{"compound": "pristine W(110)", "system": "Cl atom (in Cl3MoO; bonded to Mo, and to 3 W of the surface) of the adsorbed product of the step MoOCl4 → MoOCl3* + Cl*, coverage 0.88 per nm²", "method": "r²SCAN ΔSCF on r²SCAN+rVV10 geometries", "remark": "its lab check passed, but had no case like this; not fully relaxed in its magnetic state; the product may have lower forms", "E_B(Cl 2p3/2) (E_F = 0, calibrated to one experimental line) [eV]": 199.62}
{"compound": "pristine (-111) facet of m-HfO2", "system": "Cl atom (bonded to 2 Hf of the surface) of reacted Cl2 (split into Cl (on O) and Cl (on Hf)), coverage 0.76 per nm²", "method": "r²SCAN ΔSCF on r²SCAN+rVV10 geometries", "remark": "its lab check passed, but had no case like this; other products may be lower", "Cl 2p3/2 core ionization energy (relative to the vacuum level of the surface with no adsorbate, calibrated using one experimental peak) [eV]": 203.45}
{"compound": "pristine Ru(0001)", "system": "Cl atom (bonded to 3 Ru of the surface) of reacted HCl (split into Cl (on Ru) and H (on Ru)), coverage 0.99 per nm²", "method": "RPBE ΔSCF on r²SCAN+rVV10 geometries", "remark": "other products may be lower", "E_B(Cl 2p3/2) (E_F = 0, calibrated to one experimental line) [eV]": 198.94}
{"compound": "bare TiSi2 (001) substrate (C54 phase)", "system": "Cl atom (bonded to Si, and to Ti of the surface; Cl-Si 2.17 Å, Cl-surface Ti 2.64 Å) of intact adsorbed Si2Cl6, coverage 0.64 per nm²", "method": "r²SCAN ΔSCF on r²SCAN+rVV10 geometries", "remark": "its lab check passed, but had no case like this; the thin slab distorts; the surface is metastable, as it has a lower form; partly dissociated, with a bond stretched by over 18%; at best metastable, as a reacted form is lower; a bond of the surface opens", "E_B(Cl 2p3/2) (E_F = 0, calibrated to one experimental line) [eV]": 199.97}
{"compound": "pristine Mo(110)", "system": "Cl atom (bonded to Hf, and to 3 Mo of the surface; one of 2 alike) of intact adsorbed HfCp2Cl2, coverage 0.89 per nm²", "method": "r²SCAN ΔSCF on r²SCAN+rVV10 geometries", "remark": "its lab check passed, but had no case like this; at best metastable, as a reacted form is lower", "E_B(Cl 2p3/2) (E_F = 0, calibrated to one experimental line) [eV]": 199.89}
{"compound": "amorphous Al2O3 with a surface OH density of 7.2 nm⁻²", "system": "Cl atom (bonded to Hf; accepting 3 H bonds from O) of intact adsorbed HfCp2Cl2, coverage 0.90 per nm²", "method": "r²SCAN ΔSCF on r²SCAN+rVV10 geometries", "remark": "its lab check passed, but had no case like this; one small patch, and a learned potential made the glass; the surface is metastable, as it has a lower form", "Cl 2p3/2 core ionization energy (relative to the vacuum level of the surface with no adsorbate, calibrated using one experimental peak) [eV]": 203.42}
{"compound": "OH- and H-passivated Si(100)-2×1 (one of each per dimer, OH lining one side of the row and H the other)", "system": "Cl atom (in AlCl; bonded to Al) of the adsorbed product of the step O-H* + O-AlCl2* → (O)2AlCl* + HCl (earlier: AlCl3 monomer binds at O-H and loses Cl as HCl), coverage 0.85 per nm²", "method": "PBEsol ΔSCF on r²SCAN+rVV10 geometries", "remark": "its lab check passed, but had no case like this; the product may have lower forms", "Cl 2p3/2 core ionization energy (relative to the vacuum level of the surface with no adsorbate, calibrated using one experimental peak) [eV]": 204.74}
{"compound": "(2×2)-O_fcc/Ir(111) at θ_O = 0.25", "system": "Cl atom (in Cl4Ta; bonded to Ta, and to Ir of the surface; Cl-Ta 2.56 Å, Cl-surface Ir 2.40 Å; one of 2 alike) of reacted TaCl5 (split into Cl4Ta (on Ir and O) and Cl (on Ir)), coverage 0.98 per nm²", "method": "RPBE ΔSCF on r²SCAN+rVV10 geometries", "remark": "its lab check passed, but had no case like this; other products may be lower", "E_B(Cl 2p3/2) (E_F = 0, calibrated to one experimental line) [eV]": 198.13}
{"compound": "pristine Cu(111)", "system": "Cl atom (bonded to 3 Cu of the surface) of the adsorbed product of the step MoOCl4 → MoOCl3* + Cl*, coverage 1.14 per nm²", "method": "RPBE ΔSCF on r²SCAN+rVV10 geometries", "remark": "its lab check passed, but had no case like this; may be in another magnetic state; the product may have lower forms", "E_B(Cl 2p3/2) (E_F = 0, calibrated to one experimental line) [eV]": 198.27}
{"compound": "RuAl(110) (clean surface)", "system": "Cl atom (bonded to Al and 2 Ru of the surface) of reacted SiH2Cl2 (split into ClSi (on Ru), 2 × H (on Ru) and Cl (on Al and Ru)), coverage 1.00 per nm²", "method": "r²SCAN ΔSCF on r²SCAN+rVV10 geometries", "remark": "its lab check passed, but had no case like this; other products may be lower", "E_B(Cl 2p3/2) (E_F = 0, calibrated to one experimental line) [eV]": 198.84}
{"compound": "α-cristobalite SiO2(101) slab with single (Q3) silanols at a coverage of 4.9 nm⁻²", "system": "Cl atom (in Cl2H2HfN; bonded to Hf; one of 2 alike) of the adsorbed product of the step O-HfCl3* + NH3 → O-HfCl2(NH2)* + HCl (earlier: HfCl4 binds at O-H and loses Cl as HCl), coverage 0.61 per nm²", "method": "HSE06 ΔSCF on r²SCAN+rVV10 geometries", "remark": "its lab check passed, but had no case like this; the product may have lower forms", "Cl 2p3/2 core ionization energy (relative to the vacuum level of the surface with no adsorbate, calibrated using one experimental peak) [eV]": 204.79}
{"compound": "amorphous Si3N4 with 4.3 NH2 and 4.3 NH per nm²", "system": "Cl atom (bonded to Si; accepting an H bond from N; Cl-Si 2.21 Å) of intact adsorbed SiHCl3, coverage 0.86 per nm²", "method": "HSE06 ΔSCF on r²SCAN+rVV10 geometries", "remark": "its lab check passed, but had no case like this; one small patch, and a learned potential made the glass; the surface is metastable, as it has a lower form", "Cl 2p3/2 core ionization energy (relative to the vacuum level of the surface with no adsorbate, calibrated using one experimental peak) [eV]": 202.72}
{"compound": "InP(110) (clean surface)", "system": "Cl atom (bonded to In of the surface) of reacted HCl (split into Cl (on In) and H (on P)), coverage 0.68 per nm²", "method": "HSE06 ΔSCF on r²SCAN+rVV10 geometries", "remark": "its lab check passed, but had no case like this; other products may be lower", "Cl 2p3/2 core ionization energy (relative to the vacuum level of the surface with no adsorbate, calibrated using one experimental peak) [eV]": 202.32}
{"compound": "bare Al(111)", "system": "Cl atom (in Cl4Mo; bonded to Mo, and to Al of the surface; one of 2 alike) of the adsorbed product of the step MoCl5 → MoCl4* + Cl*, coverage 0.91 per nm²", "method": "RPBE ΔSCF on r²SCAN+rVV10 geometries", "remark": "its lab check passed, but had no case like this; the product may have lower forms", "E_B(Cl 2p3/2) (E_F = 0, calibrated to one experimental line) [eV]": 198.94}
{"compound": "bare wurtzite ZnO(10-10)", "system": "Cl atom (bonded to 2 Zn of the surface) of the adsorbed product of the step MoO2Cl2 → MoO2Cl* + Cl*, coverage 0.75 per nm²", "method": "r²SCAN ΔSCF on r²SCAN+rVV10 geometries", "remark": "its lab check passed, but had no case like this; the product may have lower forms", "Cl 2p3/2 core ionization energy (relative to the vacuum level of the surface with no adsorbate, calibrated using one experimental peak) [eV]": 203.80}
{"compound": "bare NiSi(010), in the setting Pnma, whose b is the shortest axis", "system": "Cl atom (bonded to S, and to Ni of the surface; one of 2 alike) of intact adsorbed SOCl2, coverage 0.89 per nm²", "method": "RPBE ΔSCF on r²SCAN+rVV10 geometries", "remark": "its lab check passed, but had no case like this; the thin slab distorts; the surface is metastable, as it has a lower form; at best metastable, as a reacted form is lower", "E_B(Cl 2p3/2) (E_F = 0, calibrated to one experimental line) [eV]": 198.14}
{"compound": "amorphous InGaZnO4 with a surface OH density of 6.9 nm⁻²", "system": "Cl atom (in Cl3HOTa; bonded to Ta; accepting an H bond from O; one of 2 alike) of the adsorbed product of the step O-TaCl4* + H2O → O-TaCl3(OH)* + HCl (earlier: TaCl5 binds at O-H and loses Cl as HCl), coverage 0.86 per nm²", "method": "r²SCAN ΔSCF on r²SCAN+rVV10 geometries", "remark": "its lab check passed, but had no case like this; one small patch, and a learned potential made the glass; the surface is metastable, as it has a lower form; the product may have lower forms", "Cl 2p3/2 core ionization energy (relative to the vacuum level of the surface with no adsorbate, calibrated using one experimental peak) [eV]": 203.56}
{"compound": "TiN(100) (clean surface)", "system": "Cl atom (bonded to Si, and to Ti of the surface; Cl-Si 2.47 Å, Cl-surface Ti 2.43 Å; one of 3 alike) of intact adsorbed Si2Cl6, coverage 0.86 per nm²", "method": "RPBE ΔSCF on r²SCAN+rVV10 geometries", "remark": "its lab check passed, but had no case like this; partly dissociated, with a bond stretched by over 18%", "E_B(Cl 2p3/2) (E_F = 0, calibrated to one experimental line) [eV]": 198.45}
{"compound": "bare CoSi2(111), ending in a Si-Co-Si trilayer", "system": "Cl atom (bonded to Ti, and to Si of the surface; one of 2 alike) of intact adsorbed TiCl4, coverage 0.91 per nm²", "method": "RPBE ΔSCF on r²SCAN+rVV10 geometries", "remark": "its lab check passed, but had no case like this; at best metastable, as a reacted form is lower", "E_B(Cl 2p3/2) (E_F = 0, calibrated to one experimental line) [eV]": 198.77}
{"compound": "GaAs(110) (clean surface)", "system": "Cl atom (in Cl3Si; bonded to Si; one of 3 alike) of reacted SiCl4 (split into Cl3Si (on As) and Cl (on Ga)), coverage 0.74 per nm²", "method": "r²SCAN ΔSCF on r²SCAN+rVV10 geometries", "remark": "its lab check passed, but had no case like this; other products may be lower", "Cl 2p3/2 core ionization energy (relative to the vacuum level of the surface with no adsorbate, calibrated using one experimental peak) [eV]": 205.02}
{"compound": "pristine Rh(111)", "system": "Cl atom (in AlCl2; bonded to Al, and to Rh of the surface) of the adsorbed product of the step AlCl3 → AlCl2* + Cl*, coverage 1.01 per nm²", "method": "PBEsol ΔSCF on r²SCAN+rVV10 geometries", "remark": "its lab check passed, but had no case like this; the product may have lower forms", "E_B(Cl 2p3/2) (E_F = 0, calibrated to one experimental line) [eV]": 198.46}